With DD-RSH-CAM, we obtain for a Bi substitutional on Mo in 3R-moly disulfide (R3m) a distance from the Bi atom to its nearest neighbour, S (charge 0) of 2.62 Å, a displacement of the Bi atom from the lattice site (charge 0) of 0.04 Å, a distance from the Bi atom to its nearest neighbour, S (charge -1) of 2.62 Å, a displacement of the Bi atom from the lattice site (charge -1) of 0.02 Å, a distance from the Bi atom to its nearest neighbour, S (charge -2) of 2.65 Å and a displacement of the Bi atom from the lattice site (charge -2) of 0.02 Å.